Computed values

DFT (PBEsol) predicts that ZnSnO₂ (I4mm) has a CBM effective mass of 0.24 m0.